Relaxed structures from a DFT study of Ru on Si's site at the 30° Shockley partial in Si (Fd-3m)

They can include metastable forms and reference structures, such as a clean host or a free molecule. Learned potentials proposed many of the starting structures, and made any amorphous part.

The defect in the perfect supercell (RuSi575, charge +2), relaxed in r2SCAN:
576
Lattice="20.0042 -18.8602 0 20.0042 18.8602 0 0 0 15.3993" pbc="T T T"
Si 20.006 -16.501 0
Si 22.228 -15.717 0
Si 15.56 -13.36 0
Si 22.231 -13.356 -0.001
Si 17.782 -12.575 0.001
Si 24.453 -12.572 0
Si 11.115 -10.215 0
Si 17.784 -10.216 -0.001
Si 13.338 -9.431 0.001
Si 20.006 -9.432 0
Si 26.679 -9.427 -0.001
Si 13.338 -7.072 -0.001
Si 20.008 -7.071 -0.001
Si 8.891 -6.286 0.001
Si 15.56 -6.288 0
Si 22.23 -6.288 0
Si 28.911 -6.281 -0.001
Si 8.892 -3.927 -0.001
Si 15.56 -3.929 -0.001
Si 22.23 -3.927 -0.001
Si 28.896 -3.927 0.002
Si 35.565 -3.928 0
Si 31.119 -3.154 0.001
Si 4.445 -3.144 0
Si 11.114 -3.143 0
Si 17.782 -3.145 0
Si 24.452 -3.144 0.001
Si 4.447 -0.783 -0.001
Si 11.114 -0.784 -0.001
Si 17.782 -0.785 -0.001
Si 24.452 -0.783 0
Si 37.787 -0.785 0
Si 0 -0.001 0.001
Si 6.668 0 0
Si 13.336 0 0
Si 20.005 -0.001 0
Si 26.674 0 0.001
Si 33.341 -0.004 0
Si 6.67 2.36 -0.001
Si 13.336 2.359 -0.001
Si 20.005 2.359 -0.001
Si 26.675 2.36 0
Si 33.341 2.355 0
Si 8.891 3.144 -0.001
Si 15.559 3.143 0
Si 22.227 3.142 0.001
Si 28.897 3.143 0.001
Si 35.563 3.141 0.001
Si 8.893 5.503 -0.002
Si 22.228 5.503 -0.001
Si 28.897 5.502 0
Si 11.114 6.288 0
Si 17.78 6.286 0
Si 24.45 6.286 0.001
Si 31.119 6.286 0.001
Si 11.114 8.644 -0.001
Si 24.451 8.647 0
Si 20.003 9.429 0
Si 26.673 9.43 0.001
Si 20.004 11.789 0
Si 26.673 11.79 0
Si 22.226 12.572 0.001
Si 22.227 14.933 0
Si 17.781 15.716 0.002
Si 18.893 -15.719 1.926
Si 18.895 -13.358 1.924
Si 25.564 -13.356 1.924
Si 14.449 -12.575 1.926
Si 21.117 -12.574 1.925
Si 14.45 -10.216 1.924
Si 21.12 -10.214 1.924
Si 27.788 -10.213 1.924
Si 10.003 -9.43 1.926
Si 16.672 -9.432 1.925
Si 23.342 -9.43 1.924
Si 10.003 -7.071 1.925
Si 16.672 -7.072 1.924
Si 23.344 -7.07 1.923
Si 30.007 -7.07 1.925
Si 12.226 -6.287 1.926
Si 18.895 -6.289 1.925
Si 25.568 -6.286 1.924
Si 32.223 -6.282 1.917
Si 5.557 -3.927 1.924
Si 12.226 -3.928 1.924
Si 18.895 -3.928 1.924
Si 25.564 -3.926 1.925
Si 32.229 -3.927 1.926
Si 7.78 -3.143 1.925
Si 14.448 -3.144 1.925
Si 21.117 -3.145 1.925
Si 27.785 -3.142 1.926
Si 34.451 -3.145 1.925
Si 1.112 -0.784 1.924
Si 7.781 -0.783 1.924
Si 14.448 -0.785 1.924
Si 21.117 -0.784 1.924
Si 27.786 -0.784 1.926
Si 34.452 -0.786 1.925
Si 3.334 -0.001 1.925
Si 10.003 0.001 1.925
Si 16.67 -0.001 1.925
Si 23.34 -0.001 1.926
Si 30.009 -0.002 1.925
Si 36.674 -0.002 1.926
Si 3.336 2.36 1.924
Si 10.003 2.36 1.923
Si 16.67 2.358 1.924
Si 23.34 2.36 1.924
Si 30.008 2.357 1.925
Si 36.675 2.358 1.925
Si 5.558 3.144 1.925
Si 12.226 3.144 1.925
Si 18.892 3.142 1.925
Si 25.562 3.143 1.926
Si 32.23 3.142 1.926
Si 12.226 5.502 1.923
Si 18.893 5.503 1.924
Si 25.563 5.503 1.925
Si 32.231 5.501 1.924
Si 7.781 6.288 1.924
Si 14.446 6.289 1.922
Si 21.115 6.285 1.925
Si 27.785 6.287 1.926
Si 21.115 8.646 1.924
Si 27.785 8.646 1.925
Si 14.446 8.65 1.921
Si 10.005 9.432 1.923
Si 16.668 9.431 1.923
Si 23.338 9.429 1.925
Si 16.665 11.789 1.922
Si 23.338 11.79 1.925
Si 18.889 12.573 1.923
Si 25.561 12.573 1.926
Si 18.893 14.932 1.925
Si 21.115 15.715 1.926
Si 20.006 -16.501 3.849
Si 15.561 -13.359 3.849
Si 22.23 -13.357 3.849
Si 24.451 -12.574 3.85
Si 11.115 -10.215 3.849
Si 17.784 -10.215 3.849
Si 24.453 -10.213 3.849
Si 20.007 -9.432 3.85
Si 26.675 -9.429 3.849
Si 13.338 -7.072 3.849
Si 20.008 -7.071 3.849
Si 26.676 -7.069 3.85
Si 22.23 -6.288 3.849
Si 28.897 -6.286 3.85
Si 8.892 -3.927 3.849
Si 15.56 -3.929 3.849
Si 22.229 -3.927 3.849
Si 28.897 -3.927 3.849
Si 35.562 -3.928 3.849
Si 17.782 -3.145 3.85
Si 4.446 -0.783 3.849
Si 11.114 -0.784 3.849
Si 17.782 -0.785 3.849
Si 24.452 -0.783 3.85
Si 37.786 -0.785 3.85
Si 6.668 0 3.85
Si 6.67 2.361 3.849
Si 13.337 2.359 3.849
Si 20.005 2.359 3.849
Si 33.342 2.358 3.85
Si 8.892 3.144 3.85
Si 15.558 3.144 3.849
Si 8.893 5.504 3.848
Si 15.558 5.505 3.847
Si 22.228 5.503 3.849
Si 28.897 5.502 3.85
Si 11.115 6.288 3.849
Si 17.78 6.287 3.849
Si 11.114 8.647 3.848
Si 17.779 8.647 3.848
Si 24.45 8.647 3.85
Si 13.335 9.432 3.847
Si 20.002 9.429 3.85
Si 13.336 11.789 3.846
Si 20.001 11.79 3.849
Si 26.673 11.79 3.85
Si 15.557 12.573 3.849
Si 22.224 12.572 3.85
Si 22.227 14.933 3.85
Si 22.227 -15.718 3.85
Si 17.783 -12.575 3.85
Si 13.338 -9.431 3.85
Si 8.891 -6.287 3.851
Si 15.56 -6.288 3.85
Si 4.445 -3.144 3.85
Si 11.114 -3.143 3.85
Si 24.451 -3.144 3.85
Si 31.119 -3.143 3.851
Si 31.119 -0.785 3.851
Si -0.001 -0.002 3.85
Si 13.337 0 3.85
Si 20.005 -0.002 3.85
Si 26.674 0 3.851
Si 33.341 -0.001 3.851
Si 26.674 2.36 3.85
Si 22.227 3.142 3.85
Si 28.897 3.143 3.851
Si 35.564 3.142 3.851
Si 24.45 6.286 3.85
Si 31.119 6.286 3.851
Si 26.673 9.43 3.851
Si 17.78 15.715 3.85
Si 18.893 -15.719 5.776
Si 18.895 -13.358 5.774
Si 25.564 -13.356 5.774
Si 14.449 -12.575 5.776
Si 21.117 -12.575 5.775
Si 14.45 -10.216 5.774
Si 21.119 -10.214 5.774
Si 27.786 -10.213 5.774
Si 10.003 -9.43 5.776
Si 16.672 -9.432 5.775
Si 23.341 -9.431 5.775
Si 10.003 -7.071 5.774
Si 16.673 -7.072 5.774
Si 23.341 -7.07 5.774
Si 30.008 -7.07 5.774
Si 12.226 -6.287 5.775
Si 18.895 -6.289 5.775
Si 25.562 -6.287 5.775
Si 32.228 -6.285 5.776
Si 5.557 -3.927 5.774
Si 12.226 -3.928 5.774
Si 18.894 -3.928 5.774
Si 25.564 -3.926 5.774
Si 32.229 -3.927 5.775
Si 7.78 -3.143 5.775
Si 14.448 -3.145 5.775
Si 21.116 -3.145 5.775
Si 27.786 -3.144 5.776
Si 34.451 -3.145 5.776
Si 1.112 -0.784 5.774
Si 7.78 -0.783 5.774
Si 14.448 -0.785 5.774
Si 21.117 -0.784 5.774
Si 27.786 -0.784 5.775
Si 34.452 -0.786 5.775
Si 3.334 -0.001 5.775
Si 10.003 0 5.775
Si 16.67 -0.001 5.774
Si 23.34 -0.001 5.775
Si 30.007 0.001 5.776
Si 36.674 -0.002 5.776
Si 3.336 2.36 5.774
Si 10.003 2.36 5.774
Si 16.67 2.36 5.773
Si 23.34 2.36 5.774
Si 30.008 2.359 5.775
Si 36.675 2.358 5.775
Si 5.557 3.143 5.775
Si 12.225 3.144 5.775
Si 18.892 3.143 5.775
Si 25.562 3.143 5.776
Si 32.23 3.142 5.776
Si 12.225 5.503 5.773
Si 18.892 5.503 5.774
Si 25.563 5.504 5.775
Si 32.231 5.501 5.775
Si 7.781 6.287 5.775
Si 14.447 6.288 5.774
Si 21.115 6.286 5.775
Si 27.785 6.286 5.776
Si 14.447 8.647 5.773
Si 21.114 8.647 5.774
Si 27.785 8.646 5.775
Si 10.004 9.431 5.775
Si 16.668 9.43 5.775
Si 23.337 9.429 5.775
Si 16.667 11.789 5.775
Si 23.337 11.79 5.774
Si 18.89 12.572 5.775
Si 25.56 12.573 5.775
Si 18.892 14.932 5.775
Si 21.114 15.715 5.775
Si 20.005 -16.502 7.7
Si 22.227 -15.718 7.7
Si 15.561 -13.359 7.7
Si 22.229 -13.357 7.699
Si 17.783 -12.576 7.701
Si 24.451 -12.574 7.7
Si 11.115 -10.215 7.7
Si 17.784 -10.215 7.699
Si 24.453 -10.213 7.699
Si 13.338 -9.431 7.7
Si 20.006 -9.432 7.7
Si 26.675 -9.43 7.7
Si 13.338 -7.072 7.699
Si 20.008 -7.071 7.7
Si 26.675 -7.07 7.698
Si 8.891 -6.287 7.7
Si 15.56 -6.289 7.7
Si 22.23 -6.288 7.701
Si 28.897 -6.287 7.7
Si 8.892 -3.927 7.699
Si 15.56 -3.929 7.699
Si 22.229 -3.927 7.699
Si 28.897 -3.927 7.7
Si 35.562 -3.928 7.701
Si 4.445 -3.144 7.7
Si 11.114 -3.144 7.7
Si 17.782 -3.145 7.7
Si 24.451 -3.144 7.7
Si 31.119 -3.143 7.701
Si 4.446 -0.783 7.699
Si 11.114 -0.784 7.699
Si 17.782 -0.785 7.698
Si 24.452 -0.783 7.7
Si 31.119 -0.785 7.7
Si 37.786 -0.786 7.7
Si -0.001 -0.002 7.701
Si 6.668 0 7.7
Si 13.337 -0.001 7.7
Si 20.004 -0.002 7.7
Si 26.674 0 7.701
Si 33.341 -0.001 7.701
Si 6.67 2.36 7.699
Si 13.337 2.358 7.698
Si 20.005 2.359 7.699
Si 26.674 2.36 7.7
Si 33.342 2.357 7.7
Si 8.891 3.144 7.7
Si 15.558 3.144 7.699
Si 22.227 3.142 7.7
Si 28.897 3.142 7.702
Si 35.564 3.141 7.701
Si 8.893 5.504 7.699
Si 15.558 5.503 7.699
Si 22.227 5.504 7.699
Si 28.897 5.502 7.7
Si 11.115 6.287 7.7
Si 17.78 6.287 7.7
Si 24.45 6.286 7.7
Si 31.119 6.286 7.701
Si 11.114 8.646 7.699
Si 17.779 8.647 7.7
Si 24.45 8.647 7.699
Si 13.336 9.431 7.701
Si 20.002 9.429 7.7
Si 26.673 9.43 7.7
Si 13.336 11.789 7.703
Si 20.001 11.79 7.7
Si 26.673 11.79 7.699
Si 15.557 12.573 7.702
Si 22.224 12.572 7.701
Si 22.227 14.933 7.699
Si 17.78 15.715 7.701
Si 18.893 -15.719 9.626
Si 18.895 -13.359 9.625
Si 25.564 -13.356 9.624
Si 14.449 -12.575 9.626
Si 21.117 -12.575 9.625
Si 14.449 -10.216 9.624
Si 21.119 -10.214 9.624
Si 27.788 -10.213 9.623
Si 10.003 -9.431 9.626
Si 16.672 -9.432 9.625
Si 23.342 -9.431 9.625
Si 10.003 -7.071 9.624
Si 16.672 -7.073 9.624
Si 23.344 -7.07 9.625
Si 30.007 -7.07 9.623
Si 12.226 -6.288 9.625
Si 18.894 -6.289 9.625
Si 25.567 -6.286 9.626
Si 32.223 -6.282 9.633
Si 5.557 -3.927 9.624
Si 12.226 -3.929 9.624
Si 18.894 -3.928 9.624
Si 25.564 -3.927 9.624
Si 32.229 -3.928 9.624
Si 7.779 -3.143 9.625
Si 14.448 -3.145 9.625
Si 21.116 -3.145 9.625
Si 27.785 -3.143 9.626
Si 34.451 -3.145 9.627
Si 1.111 -0.785 9.625
Si 7.78 -0.783 9.624
Si 14.448 -0.786 9.624
Si 21.117 -0.784 9.624
Si 27.786 -0.784 9.624
Si 34.452 -0.787 9.625
Si 3.333 -0.001 9.625
Si 10.003 0 9.625
Si 16.67 -0.001 9.624
Si 23.339 -0.001 9.625
Si 30.009 -0.004 9.627
Si 36.674 -0.002 9.626
Si 3.336 2.36 9.624
Si 10.003 2.359 9.624
Si 16.67 2.358 9.623
Si 23.34 2.36 9.624
Si 30.009 2.356 9.626
Si 36.675 2.357 9.625
Si 5.557 3.143 9.625
Si 12.226 3.143 9.624
Si 18.892 3.142 9.625
Si 25.562 3.143 9.626
Si 32.23 3.141 9.626
Si 12.226 5.501 9.623
Si 18.892 5.503 9.623
Si 25.562 5.503 9.624
Si 32.231 5.5 9.625
Si 7.781 6.287 9.625
Si 14.447 6.288 9.626
Si 21.115 6.285 9.625
Si 27.785 6.286 9.626
Si 14.446 8.649 9.626
Si 21.115 8.646 9.624
Si 27.785 8.646 9.624
Si 10.005 9.431 9.626
Si 16.667 9.431 9.626
Si 23.337 9.429 9.625
Si 16.664 11.789 9.628
Si 23.338 11.79 9.624
Si 18.889 12.573 9.628
Si 25.561 12.573 9.625
Si 18.892 14.932 9.625
Si 21.114 15.715 9.625
Si 20.006 -16.501 11.549
Si 15.56 -13.361 11.55
Si 22.23 -13.357 11.549
Si 24.452 -12.573 11.55
Si 11.115 -10.216 11.549
Si 17.784 -10.216 11.549
Si 24.455 -10.212 11.549
Si 13.337 -7.072 11.549
Si 20.008 -7.071 11.549
Si 8.892 -3.928 11.549
Si 15.56 -3.929 11.549
Si 22.23 -3.927 11.549
Si 28.896 -3.927 11.548
Si 35.564 -3.928 11.549
Si 31.118 -3.156 11.55
Si 11.114 -3.143 11.55
Si 17.782 -3.145 11.55
Si 4.446 -0.784 11.549
Si 11.114 -0.785 11.549
Si 17.782 -0.785 11.549
Si 24.452 -0.784 11.549
Si 37.786 -0.786 11.55
Si 13.336 0 11.55
Si 20.004 -0.001 11.55
Si 6.67 2.36 11.549
Si 13.336 2.358 11.548
Si 20.005 2.359 11.549
Si 26.674 2.359 11.549
Si 8.891 3.144 11.55
Si 15.558 3.143 11.549
Si 8.893 5.503 11.548
Si 15.558 5.501 11.548
Si 22.227 5.503 11.549
Si 28.897 5.501 11.55
Si 11.115 6.287 11.549
Si 17.78 6.286 11.549
Si 11.115 8.643 11.548
Si 17.78 8.646 11.549
Si 24.45 8.647 11.549
Si 20.003 9.429 11.55
Si 20.004 11.789 11.549
Si 26.673 11.79 11.549
Si 22.226 12.572 11.55
Si 22.227 14.933 11.549
Si 22.227 -15.717 11.55
Si 17.782 -12.576 11.55
Si 13.338 -9.431 11.55
Si 20.006 -9.432 11.55
Si 26.678 -9.428 11.55
Si 26.682 -7.069 11.552
Si 8.891 -6.287 11.55
Si 15.56 -6.288 11.55
Si 22.23 -6.288 11.55
Si 28.91 -6.282 11.55
Si 4.444 -3.144 11.55
Si 24.451 -3.144 11.55
Si 31.121 -0.791 11.553
Si -0.001 -0.001 11.551
Si 6.668 0 11.55
Si 26.674 0 11.551
Si 33.341 -0.004 11.552
Si 33.341 2.355 11.55
Si 22.227 3.142 11.55
Si 28.897 3.142 11.551
Si 35.563 3.14 11.551
Si 24.45 6.286 11.55
Si 31.119 6.286 11.551
Si 13.331 9.434 11.558
Si 26.673 9.43 11.55
Si 13.315 11.802 11.584
Si 15.553 12.577 11.56
Si 17.781 15.716 11.55
Si 18.893 -15.72 13.475
Si 18.895 -13.359 13.474
Si 25.566 -13.355 13.473
Si 14.448 -12.575 13.475
Si 21.117 -12.575 13.475
Si 14.449 -10.216 13.474
Si 21.119 -10.214 13.474
Si 27.792 -10.209 13.473
Si 10.003 -9.43 13.475
Si 16.672 -9.432 13.475
Si 23.342 -9.43 13.475
Si 10.003 -7.071 13.474
Si 16.672 -7.072 13.474
Si 23.344 -7.07 13.474
Si 30.054 -7.055 13.474
Si 12.226 -6.287 13.475
Si 18.895 -6.288 13.475
Si 25.567 -6.286 13.475
Ru 32.235 -6.286 13.477
Si 32.229 -3.973 13.474
Si 5.557 -3.927 13.474
Si 12.226 -3.928 13.474
Si 18.894 -3.928 13.474
Si 25.565 -3.926 13.474
Si 34.452 -3.156 13.475
Si 7.779 -3.143 13.475
Si 14.448 -3.144 13.475
Si 21.116 -3.145 13.475
Si 27.787 -3.144 13.475
Si 1.112 -0.784 13.474
Si 7.78 -0.784 13.474
Si 14.448 -0.785 13.473
Si 21.117 -0.784 13.474
Si 27.786 -0.785 13.475
Si 34.45 -0.792 13.475
Si 3.334 0 13.475
Si 10.003 0.001 13.475
Si 16.67 -0.001 13.475
Si 23.339 -0.001 13.475
Si 30.009 -0.003 13.476
Si 36.673 -0.005 13.476
Si 3.336 2.361 13.474
Si 10.003 2.359 13.473
Si 16.67 2.358 13.473
Si 23.34 2.36 13.474
Si 30.009 2.356 13.475
Si 36.675 2.355 13.475
Si 5.558 3.145 13.475
Si 12.225 3.145 13.474
Si 18.892 3.142 13.475
Si 25.562 3.143 13.475
Si 32.23 3.142 13.476
Si 12.226 5.503 13.473
Si 18.893 5.503 13.473
Si 25.563 5.503 13.474
Si 32.231 5.5 13.474
Si 7.784 6.29 13.474
Si 14.448 6.286 13.473
Si 21.115 6.286 13.475
Si 27.785 6.286 13.475
Si 14.448 8.643 13.473
Si 21.116 8.646 13.474
Si 27.785 8.646 13.474
Si 10.017 9.436 13.474
Si 16.668 9.43 13.474
Si 23.338 9.429 13.475
Si 16.671 11.788 13.474
Si 23.339 11.79 13.474
Si 18.892 12.572 13.475
Si 25.561 12.573 13.475
Si 18.891 14.932 13.474
Si 21.113 15.715 13.475
Si 24.456 -10.211 15.397
Si 26.682 -7.069 15.396
Si 31.12 -0.79 15.398
Si 15.559 5.502 15.398
Si 17.781 8.646 15.397
Si 13.331 9.433 15.389
Si 13.317 11.801 15.367
Si 15.553 12.577 15.39
